Simulation summary

zinc-blende BeS (F-43m), Bi substituting for Be, 12.5% Bi by DD-r2SCANH (remark: doubtful) -> net spin moment of the cell 0.333 μB, largest spin moment on one atom 0.054 μB
MnGaAl2 (I4/mmm) by r²SCAN -> volume 14 Å³ per atom
Cu2CdSiS3Te (Cm), bismuth-on-sulfur substitution (site 1 of 2), on 1 of 12 sublattice sites by HSE -> computed widest gap near the Fermi level 0.527 eV, computed gap between filled and empty levels 0.527 eV, net spin moment of the cell 1 μB, largest spin moment on one atom 0.223 μB
V2MoMn (Fm-3m) by TM -> density of states within about 0.4 eV of the Fermi level 0.634 states/eV per atom
Ca2SF2, film, in (11-20) orientation,, roughly 10 angstroms thick, using the ordered phase's crystallographic axes, outermost calcium atoms replaced by strontium by GGA-PBEsol -> mean distance to the nearest neighbour 2.425 Å, height between the outermost atoms 8.086 Å, distance from a replaced site to the nearest atom of the rest of the film 2.335 Å
Pb2SO4F2 (C2/c), Se substituting for F, 1 in 8 by WC -> net spin moment of the cell 1 μB, largest spin moment on one atom 0.605 μB
WAlO4 (C2/m) by DD-PBE0 -> computed widest gap near the Fermi level 2.616 eV, computed gap between filled and empty levels 2.616 eV
Zr2CoGe(110) (P21/m), film 9.0 angstroms in thickness by MACE-MPA-0 (machine-learned potential) -> surface energy 2.0 J/m²
Sc3NiCu2(010) (Cmmm), film 6.7 angstroms in thickness by r2SCAN+rVV10 -> work function 3.6 eV
Zr2PtPdGa2 (P-6m2) by HISS -> density of states within about 0.4 eV of the Fermi level 0.502 states/eV per atom
YAgTe2 (P-421m) by DFT-LDA -> volume 27 Å³ per atom
LaSc5Zn4(110) (P4/mmm), film 4.7 angstroms in thickness by GGA-PBEsol -> work function 3.5 eV
Hf2Zr7 (P-62m) by r2SCAN+SOC -> density of states within about 0.2 eV of the Fermi level 1.022 states/eV per atom
HfZr2TiTe8 (P2/m) by r2SCAN+D3(BJ) -> formation energy -1.0 eV per atom
GaAl3PAs3 (P3m1), neutral antisite phosphorus on the gallium sublattice, 32-atom supercell, referenced to the pure elements by GGA-PBEsol -> formation energy 2.2 eV
D019 Fe3Ga (P63/mmc), nickel-on-iron substitution, on 1 of 18 sublattice sites by MACE-MPA-0 (machine-learned potential) -> substitution energy -0.2 eV
Ga2Al2PAs3 (Amm2), neutral arsenic-site vacancy (site 1 of 2), 32-atom host supercell by GGA-PBEsol (remark: doubtful) -> net spin moment of the cell 0.329 μB, largest spin moment on one atom 0.037 μB
GdAuSn (P63mc), (10-10) surface, 4.0 Å film by r2SCAN+SOC -> density of states within about 0.2 eV of the Fermi level 0.721 states/eV per atom, largest spin moment on one atom 6.929 μB, largest orbital moment on one atom, in size 0.006 μB
Ti3PdPt2Ge2Si (Amm2) by r²SCAN (remark: doubtful: the average over energy may be far from the value at the Fermi level itself, and can even change the other way) -> density of states within about 0.4 eV of the Fermi level 0.596 states/eV per atom
Mg3ZrCu8 (P3m1), Fe substituting for Cu (site 1 of 4), 1 in 24 by HSE -> density of states within about 0.4 eV of the Fermi level 0.358 states/eV per atom, spin polarisation near the Fermi level -0.47 %, net spin moment of the cell 2.789 μB, largest spin moment on one atom 3.068 μB
In2GaAs2Sb(100) (I-4m2), film 4.3 angstroms in thickness by GGA-PBEsol -> ionization potential 4.7 eV
A15 Nb3Si, germanium-on-silicon substitution, on 1 of 8 sublattice sites by r2SCAN+SOC -> substitution energy 0.3 eV
NbRhCoGa (I-4m2) by HSE -> formation energy -0.5 eV per atom
Ti5Cr3N8 (P4mm), carbon-on-nitrogen substitution (site 7 of 8), with 6.25% carbon by GGA-PBEsol -> lattice constant a 2.944 Å, lattice constant c 16.60 Å, mean distance from the doped site to its 6 nearest neighbours 2.049 Å, change in volume per atom -0.089 %